{"compound": "Co/1H-WSe2 free-standing monolayer with a four-Se vacancy cluster made of two adjacent empty columns (one Co atom)", "method": "HSE06+rVV10 on r2SCAN+rVV10 geometries", "remark": "not checked against measurements; assumes that the spin changes freely; leaving the opening costs more", "activation energy for penetration of the sheet from the site where it lands [eV]": 1.26}
{"compound": "one In atom on free-standing monolayer 1T-HfSe2 with two Se vacancies, one in each face and as close as they can be", "method": "r2SCAN+rVV10", "remark": "not checked against measurements; may not be converged; the empty opening is metastable", "activation energy for penetration of the sheet from the site where it lands [eV]": 0.74}
{"compound": "Ir/1H-WSe2 free-standing monolayer with a four-Se vacancy cluster made of two adjacent empty columns (one Ir atom)", "method": "RPBE on r2SCAN+rVV10 geometries", "remark": "not checked against measurements; the top is a crossing of two electronic states; assumes that the spin changes freely; leaving the opening costs more", "activation energy for penetration of the sheet from the site where it lands [eV]": 0.13, "penetration barrier through the sheet from the most stable site [eV]": 0.36}
{"compound": "isolated Y atom on suspended single-layer h-BN with a V_B defect whose 3 nearest-neighbour atoms are replaced by O", "method": "RPBE on r2SCAN+rVV10 geometries", "remark": "not checked against measurements", "activation energy for penetration of the sheet from the site where it lands [eV]": 1.81}
{"compound": "isolated Ru atom on a suspended pristine 1T-HfSe2 monolayer", "method": "rev-vdW-DF2 on r2SCAN+rVV10 geometries", "remark": "not checked against measurements; assumes that the spin changes freely", "activation energy for penetration of the sheet from the site where it lands [eV]": 1.31}
{"compound": "isolated Mn atom on substrate-free 1H-WSe2 single layer with a same-side Se vacancy pair on nearest-neighbour sites of the upper face", "method": "RPBE on r2SCAN+rVV10 geometries", "remark": "not checked against measurements", "through-layer migration barrier for an atom landing on the upper face, relative to its landing site [eV]": 2.97, "bottom-to-top penetration barrier (E_b) from the as-landed adsorbed state [eV]": 0.57}
{"compound": "one Ru atom on free-standing monolayer 1H-MoS2 with one S vacancy in the upper face, at 4% biaxial tension", "method": "RPBE on r2SCAN+rVV10 geometries", "remark": "not checked against measurements; from below, a trap on the path costs more to leave", "through-layer migration barrier for an atom landing on the upper face, relative to its landing site [eV]": 2.45, "bottom-to-top penetration barrier (E_b) from the as-landed adsorbed state [eV]": 0.72}
{"compound": "isolated Zn atom on a suspended pristine 1T-TiS2 monolayer", "method": "r2SCAN+rVV10", "remark": "not checked against measurements", "activation energy for penetration of the sheet from the site where it lands [eV]": 2.27}
{"compound": "one Mo adatom on unsupported graphene with a four-atom hole (a C and its three first neighbours) whose 6 dangling bonds are each passivated by one H", "method": "HSE06+rVV10 on r2SCAN+rVV10 geometries", "remark": "not checked against measurements; may not be converged; leaving the opening costs more", "activation energy for penetration of the sheet from the site where it lands [eV]": 0.35}
{"compound": "one Sr atom on free-standing graphene with a divacancy whose 4 rim atoms are replaced by O", "method": "RPBE on r2SCAN+rVV10 geometries", "remark": "not checked against measurements; the highest hop lies on one face, not in the crossing", "activation energy for penetration of the sheet from the site where it lands [eV]": 1.72}
{"compound": "one Cu atom on free-standing monolayer 1T-HfS2 with one S vacancy in the upper face", "method": "HSE06+rVV10 on r2SCAN+rVV10 geometries", "remark": "not checked against measurements", "through-layer migration barrier for an atom landing on the upper face, relative to its landing site [eV]": 1.78, "bottom-to-top penetration barrier (E_b) from the as-landed adsorbed state [eV]": 0.52}
{"compound": "single oxygen atom on a pristine suspended single-layer 1H-MoS2 membrane", "method": "HSE06-D3(BJ) on r2SCAN+rVV10 geometries", "remark": "r2SCAN+rVV10 missed the one such barrier measured; bonds of the sheet break open; partly strain, at r2SCAN+rVV10's lattice constant", "barrier to cross the sheet from the site where it first adsorbs [eV]": 3.85, "saddle-point energy for passage through the sheet relative to the isolated atom [eV]": 0.64, "energy relative to ½ O2 (at the transition state for passing through) [eV]": 3.32}